AuO (space group C2/m), Cl in an interstitial position
functional: r²SCAN+rVV10, against HSE06's band edges
donor ionisation energy (E_C − E_D): 0.17 eV
ionization energy of the deepest defect level, measured from the nearer band edge: 0.17 eV

Ca2Nb2O7 (calcium pyroniobate) (space group P2_1), Na substitutional on Ca
functional: r²SCAN, against HSE06's band edges
donor ionisation energy (E_C − E_D): 3.42 eV
ionization energy of the deepest defect level, measured from the nearer band edge: 1.18 eV
acceptor ionization energy: 1.18 eV
classical carrier capture barrier ΔE_b: 0.62 eV
acceptor-related emission peak energy: 1.96 eV

BaAg2S2 (space group P-3m1), H in an interstitial position
functional: r²SCAN, against HSE06's band edges
donor ionisation energy (E_C − E_D): 0.48 eV
ionization energy of the deepest defect level, measured from the nearer band edge: 0.48 eV
acceptor ionization energy: 1.49 eV
E_f(H_i⁺, E_F = E_VBM): 0.23 eV

ordered In0.125Ga0.875As (space group F-43m), H in an interstitial position
functional: r²SCAN, against HSE06's band edges
donor ionisation energy (E_C − E_D): 0.24 eV
ionization energy of the deepest defect level, measured from the nearer band edge: 0.24 eV
acceptor ionization energy: 0.82 eV
E_f(H_i⁺, E_F = E_VBM): 1.41 eV

Bi2Ge3O9 (space group P63/m), N on O's site
functional: r²SCAN, against HSE06's band edges
donor ionisation energy (E_C − E_D): 4.38 eV
ionization energy of the deepest defect level, measured from the nearer band edge: 1.61 eV
acceptor ionization energy: 1.61 eV
classical carrier capture barrier ΔE_b: 0.81 eV
acceptor-related emission peak energy: 1.85 eV

Zn3TeS2 (space group Cc), Fe substitutional on Zn
functional: r²SCAN, against HSE06's band edges
donor ionisation energy (E_C − E_D): 2.04 eV
acceptor ionization energy: 2.14 eV
ionization energy of the deepest defect level, measured from the nearer band edge: 0.53 eV

ordered InSb0.25As0.75 (space group P-43m), Cu in an interstitial position
functional: a hydrogen-like model (on r²SCAN+rVV10's band mass)
remark: a hydrogen-like estimate
donor ionisation energy (E_C − E_D): 0.00 eV
ionization energy of the deepest defect level, measured from the nearer band edge: 0.00 eV

AgHg2AlSe4 (space group I-42m), Zn in an interstitial position
functional: a hydrogen-like model (on r²SCAN+rVV10's band mass)
remark: a hydrogen-like estimate
donor ionisation energy (E_C − E_D): 0.00 eV
ionization energy of the deepest defect level, measured from the nearer band edge: 0.02 eV

Ge2As2Se5 (space group P-3m1), interstitial Fe
functional: r²SCAN+rVV10, against HSE06's band edges
donor ionisation energy (E_C − E_D): 0.33 eV
acceptor ionization energy: 0.41 eV
ionization energy of the deepest defect level, measured from the nearer band edge: 0.33 eV

GeO (germanous oxide) (space group P2_12_12_1), F in an interstitial position
functional: r²SCAN, against HSE06's band edges
donor ionisation energy (E_C − E_D): 0.96 eV
acceptor ionization energy: 0.68 eV
ionization energy of the deepest defect level, measured from the nearer band edge: 0.68 eV

Ba2Y2O5 (space group C2/m), C in an interstitial position
functional: r²SCAN, against HSE06's band edges
donor ionisation energy (E_C − E_D): 1.18 eV
ionization energy of the deepest defect level, measured from the nearer band edge: 1.99 eV

Bi7Ta3O18 (space group P1), interstitial S
functional: r²SCAN, against HSE06's band edges
donor ionisation energy (E_C − E_D): 1.76 eV
acceptor ionization energy: 1.90 eV
ionization energy of the deepest defect level, measured from the nearer band edge: 1.76 eV